First-principles data

Task: estimate the r²SCAN+rVV10 result for InSe (0001) [P6$_3$/mmc] deposited on MgGeAs$_2$ (110).
Answer: work of interfacial separation 0.203 J m-2, closest atomic contact across the interface 3.44 Å and dipole potential step across the interface -0.0248 eV

Q: What does r²SCAN+rVV10 give for R-3m KLaO2(0001) on P63mc InN(0001)A?
A: The work of interfacial separation is 0.524 J m-2, the closest atomic contact across the interface is 2.88 Å and the dipole potential step across the interface is -2.94 eV.

Task: estimate the r²SCAN+rVV10 result for Li$_3$TaO$_4$ (001) deposited on LaN (100).
Answer: work of interfacial separation 1.12 J m-2, closest atomic contact across the interface 1.92 Å and dipole potential step across the interface 1.10 eV

Task: estimate the r²SCAN+rVV10 result for Im-3m Ra(100) on P63/mmc Mg(10-10).
Answer: work of interfacial separation 0.951 J m-2, closest atomic contact across the interface 3.57 Å and work function of Ra minus that of Mg -1.22 eV

Q: What does r²SCAN+rVV10 give for NdSb (100) deposited on ZrRh$_3$ (100)?
A: The work of interfacial separation is 2.67 J m-2, the closest atomic contact across the interface is 2.58 Å and the work function of NdSb minus that of ZrRh$_3$ is -0.796 eV.

Task: estimate the r²SCAN+rVV10 result for I4/mmm BaO2(001) on I-42m NiSi3P4(100).
Answer: work of interfacial separation 1.14 J m-2, closest atomic contact across the interface 1.52 Å and dipole potential step across the interface -0.159 eV

Q: What does r²SCAN+rVV10 give for ThN (111) deposited on Cu$_3$Sn (100)?
A: The work of interfacial separation is 2.72 J m-2, the closest atomic contact across the interface is 2.93 Å and the work function of ThN minus that of Cu$_3$Sn is -1.06 eV.

Q: What does r²SCAN+rVV10 give for Ti (10$\bar{1}$1) deposited on BaMgF$_4$ (010) (remark: this method failed a lab check: work of separation)?
A: The work of interfacial separation is 0.818 J m-2.

Task: estimate the r²SCAN+rVV10 result for ferroelectric orthorhombic HfO$_2$ (100) deposited on AgYTe$_2$ (001).
Answer: work of interfacial separation 0.750 J m-2, closest atomic contact across the interface 2.31 Å and dipole potential step across the interface -0.276 eV

Task: estimate the r²SCAN+rVV10 result for Bi$_2$OS$_2$ (001) deposited on BaO (100), coincidence cell 2.
Answer: work of interfacial separation 0.375 J m-2, closest atomic contact across the interface 3.44 Å and dipole potential step across the interface 0.902 eV

Q: What does r²SCAN+rVV10 give for GaP (110) deposited on BaHBr (001)?
A: The work of interfacial separation is 0.198 J m-2, the closest atomic contact across the interface is 2.97 Å and the dipole potential step across the interface is -0.0650 eV.

Q: What does r²SCAN+rVV10 give for ScAl$_3$N$_4$ (010) [wurtzite (11-20)] deposited on Al$_4$C$_3$ (0001)?
A: The work of interfacial separation is 1.49 J m-2, the closest atomic contact across the interface is 1.90 Å and the dipole potential step across the interface is 0.108 eV.

Q: What does r²SCAN+rVV10 give for PrMg (110) deposited on SrUO$_4$ (11$\bar{2}$0) (remark: this method failed a lab check: work of separation)?
A: The work of interfacial separation is 2.82 J m-2.

Task: estimate the r²SCAN+rVV10 result for C2/c SnNb2O6(100) on P63/mmc InGaO3(0001).
Answer: work of interfacial separation 1.09 J m-2, closest atomic contact across the interface 1.84 Å and dipole potential step across the interface -0.327 eV

Task: estimate the r²SCAN+rVV10 result for Mg (0001) deposited on Hf (0001), coincidence cell 2.
Answer: work of interfacial separation 2.38 J m-2, closest atomic contact across the interface 2.94 Å and work function of Mg minus that of Hf -0.737 eV

Q: What does r²SCAN+rVV10 give for Ta-ended ε-Fe2N-type Ta$_2$N (10$\bar{1}$1) covered by Cu (111)?
A: The work of separation (WoS) is 3.81 J m-2, the effective work of adhesion min(W$_{sep}$, 2γ_metal) is 3.71 J m-2, the Young's contact angle is 0 ° and the interfacial distance is 1.70 Å.